Calculated properties

Compound, Symmetry, Case, Method, Remark, Result, measured
FeAg, P4/mmm, -, DFT-r2SCAN, -, magnetization M 1.5 Bohr magnetons per atom, -
Nb2WV3C3, R3, -, DFT-r2SCAN, -, calculated band-gap energy 0.0 eV, -
HfZrTi2Ge4Si4, C2, -, PET-OMAD-S (machine-learned potential), -, "Hill shear modulus 85.85 GPa; VRH Young's modulus 208.9 GPa; highest Γ-point phonon frequency of the simulation cell 365.2 cm⁻¹; energy of mixing ΔE_mix (reference states: HfTiGe2Si2 and ZrTiGe2Si2, both in space group C2) -0.273 meV atom⁻¹", -
MAX-phase Ti2AlN, -, "neutral antisite Al on the N sublattice (Al_N), pure-element reservoirs, 32-atom supercell", DFT-PBEsol, -, formation enthalpy 9.0 eV, -
Pt5NiGe3Si, Amm2, "substitutional Sb impurity at the Ge site (Sb_Ge) (7-fold site), 1 out of 9", DFT-PBEsol, -, substitution energy 0.7 eV, -
NbWS2Te2, P-6m2, -, optB88-vdW, doubtful, electronic DOS in a window of about ±0.4 eV centered on the Fermi energy 0.531 states/eV per atom, -
HfSiO4, F-43m, "neutral Si vacancy, 24-atom cell, from the pure elements", r2SCAN+D3(BJ), doubtful: it includes the strain energy of another functional's geometry, formation enthalpy 17.9 eV, -
InGa2AlSb4, P3m1, -, PET-MAD-S 1.6+D3(BJ) (machine-learned potential), -, bulk elastic modulus 49 GPa, -
Mo3InTe3, P63/m, "(0001) face, thickness t = 6.9 Å", DFT-r2SCAN, -, surface energy σ 0.8 J m⁻², -
Mo2SSe3, Pmn21, "two-dimensional crystal, 2-layer", DFT-PBEsol, doubtful, EA 4.4 eV, -
Ga6AsP4N, P1, -, PET-MAD-S 1.6 (machine-learned potential), -, "Hill shear modulus 54.03 GPa; VRH Young's modulus 134.3 GPa; highest Γ-point phonon frequency of the simulation cell 495.3 cm⁻¹; energy of mixing ΔE_mix (reference states: Ga3P2N and Ga3AsP2, both in space group Cc) 35.42 meV atom⁻¹", -
C49 ZrSi2, -, "(001) face, thickness t = 11.0 Å", DFT-r2SCAN, doubtful: it includes the strain energy of another functional's geometry, surface energy σ 1.5 J m⁻², -
Zr2Ti2VN5, Imm2, "(010) surface, 6.5 Å film", PET-OMat-S (machine-learned potential), -, surface energy σ 1.1 J m⁻², -
Mg3Cu5, Amm2, -, EAM (force field), -, Hill shear modulus 30.44 GPa; VRH Young's modulus 82.26 GPa, -
Rh2GeSi, Pmn21, -, PET-OMat-S (machine-learned potential), -, Hill shear modulus 77.91 GPa; VRH Young's modulus 203.0 GPa, -
Pt4SSe4Te3, P3m1, -, PBE+D3(BJ), -, electronic DOS in a window of about ±0.4 eV centered on the Fermi energy 0.332 states/eV per atom, -
Pt2Se3Te, P3m1, "two-dimensional crystal, 2-layer", PBE+D3(BJ), -, mean nearest-neighbor separation 2.566 angstrom; separation of the outermost nuclei along the surface normal 17.44 angstrom; average layer-to-layer distance 9.803 angstrom, -
gamma-SnF2, -, "(001) face, thickness t = 6.1 Å", DFT-r2SCAN, doubtful: it includes the strain energy of another functional's geometry, surface energy σ 0.5 J m⁻², -
TaSnS4, P2/m, "two-dimensional crystal, 1-layer-thick film", PBE+D3(BJ), -, work function φ 5.5 eV, -
TiNiSi2, P4/mmm, "neutral Ti vacancy (V_Ti), pure-element reservoirs, 32-atom supercell", SevenNet-0 (machine-learned potential), doubtful: it relaxed to a cell whose proportions differ from the given one's by over 8%, formation enthalpy 1.7 eV, -
eta2-AlCu, C2/m, "(100) surface, 8.9 Å film", DFT-PBE, -, calculated band-gap energy 0.0 eV, "bulk AlCu (C2/m): band gap 0 eV (metallic, no gap)"
HfZr2Ti2N5, C2/m, "neutral Ti vacancy, 30-atom cell", DFT-PBEsol, -, electronic DOS in a window of about ±0.4 eV centered on the Fermi energy 0.274 states/eV per atom, -
Zn4Se2TeS, I-42m, "(100) face, thickness t = 11.4 Å", WC, -, calculated band-gap energy 0.7 eV, -
wurtzite MgS, P63mc, "(10-10) surface, 7.0 Å film", DFT-r2SCAN, -, surface energy σ 0.6 J m⁻², -